- reactant complex of the gas-phase abstraction Rh(EtCp)(chd) + H → Rh(cyclo[CH2CHCHCHCHCH])(EtCp) + H2, doublet; chd: 1,3-cyclohexadiene: PBE0-D3(BJ)//ωB97X-D3(BJ) (remark: not checked against measurements) 298 K enthalpy referenced to the isolated reactants -107.8 kJ/mol
- bare (001)-oriented monoclinic WO<sub>3</sub> surface, ordered monolayer of the thiol C7H8S (R-SH → RS* + H*, R = benzyl, H* on a surface anion), surface density 1.84 molecules per nm², 1 in each cell: optB88-vdW on rev-vdW-DF2 geometries (remark: not checked against measurements; protons moved, so the layer isn't quite the equation's product) SAM formation energy per molecule vs the unfunctionalized surface and gas-phase precursor (negative if exothermic) -1.43 eV
- Si-H bond breaking by aqueous OH⁻ etchant on silicon (SiH(SiH<sub>3</sub>)F-H cluster model), 3 additional explicit H₂O, etchant at 1 mol L⁻¹, associative reaction path: DLPNO-CCSD(T)/CBS//B3LYP-D4 plus ωB97M-V/SMD solvation (remark: this method missed its lab check) Gibbs energy change from the separated reactants to the first intermediate (adduct) at 25 °C -14.3 kJ/mol, second-intermediate free energy referenced to the free reactants (bond broken, entering group bonded to the centre, 25 °C) 24.2 kJ/mol, Gibbs free energy of the product complex relative to the separated reactants at 25 °C -95.9 kJ/mol
- Si(001)-(2×1):Br, neutral Sn atom on Si's site, 2.36 nm² supercell: rev-vdW-DF2//r²SCAN+rVV10 (remark: r2SCAN+rVV10 missed its lab check) segregation energy from layer 9 to layer 6, negative if favorable -0.01 eV
- the reaction CH3CH2OH* → CH3CH2O* + H* on Rh(111) precovered with 1.9 (MeCp) per nm², 1.57 nm² cell: harmonic transition-state theory on RPBE//rev-vdW-DF2 (remark: any barrier to entering the layer is left out) log10 of the reactive sticking probability at 300 °C, assuming no blocking by the layer -11.3
- gaseous SnMe3(OSiH3), name: trimethyl(siloxo)tin: binary-encounter-Bethe (BEB) theory on Hartree-Fock orbitals with an ωB97M-V threshold (remark: this method missed its lab check) peak electron-impact total ionization cross section (TICS) 17.6 Å²
- bond-breaking step MoOCl<sub>4</sub>* → MoCl<sub>4</sub>* + O* on boron-precovered molybdenum (321), 16.2 B nm⁻², supercell area of 1.11 nm²: harmonic transition-state theory on RPBE//rev-vdW-DF2 (remark: the search may have missed a lower arrangement of the layer; the barrier may be far too high, as the top wasn't joined to the reactant; no saddle, as the path falls straight to the products; may be too fast, as any rise to the separated fragments isn't counted) log10 of the reaction probability per gas-surface collision at 300 °C 0.0
- organosilicate glass (SiCOH) with one methyl group to each Si (modelled as Si22C22O33H66), reaction Si-CH3 + HBr → Si-Br + CH4 of one molecule with one Si-CH3 bond, at one 1.85 Å bond picked for a low product, with the attacked Si bonded to 2 O and 2 C, and the leaving C to 3 H and 1 Si at angles of 111°, 111° and 112° to the bond: PBE0-D3(BJ) on r²SCAN+rVV10 geometries (remark: barely checked against measurements; the glass is a bond-switching model; probably about 0.2 eV too low, to judge by coupled cluster on molecules) transition-state energy relative to the gas-phase molecule and pristine glass 1.13 eV, ΔE‡ relative to the molecule's lowest minimum beside the bond 1.48 eV
- pristine anatase TiO<sub>2</sub>(101), ordered monolayer of the sulfonic acid C10H5F17O3S (R-SO3H → RSO3* + H*, R = 1H,1H,2H,2H-perfluorodecyl, H* on a surface anion): optB88-vdW on rev-vdW-DF2 geometries (remark: this kind of calculation missed its lab check) surface coverage that minimizes the energy per molecule (out of 2.07, 2.58 and 3.45) 2.58 molecules/nm²
- interstitial Cl in amorphous In-Ga oxide (In:Ga = 1:5), charge -1, as a chloride ion, with Cl bonded to In at 2.57 Å, In at 2.94 Å: DFT-r2SCAN (remark: a learned potential made the glass) highest harmonic vibrational frequency of the defect atoms (host fixed) 242 cm⁻¹, net charge on that Cl (Bader partitioning) -0.68 e
- O<sub>2</sub> adsorbate on a clean IrO<sub>2</sub>(110) substrate, not dissociated, surface concentration 0.83E14 cm-2: r²SCAN+rVV10 (remark: this method missed its lab check; the program warned about an electronic state; the thin slab distorts) E<sub>ads</sub> (negative for stable adsorption) -1.99 eV
- glassy Ga<sub>2</sub>O<sub>3</sub>, one Ar atom: transition-state theory on rev-vdW-DF2 on r²SCAN+rVV10 geometries (remark: not checked against measurements; a learned potential made the glass; uncertain by an order of magnitude or more; a real film may be far more permeable; in some cells a lower path may be missing, or the top is approximate, as no saddle converged, or one of the path's saddles is unconfirmed, so the barrier may be too low, or what the saddle joins is unconfirmed) log10 permeability in mol/(m s Pa) at 25 °C (dilute-gas limit, median of 5 cells) -85.1, log10 permeability in mol/(m s Pa) at 200 °C (dilute-gas limit, median of 5 cells) -58.9, log10 permeability in mol/(m s Pa) at 400 °C (dilute-gas limit, median of 5 cells) -45.7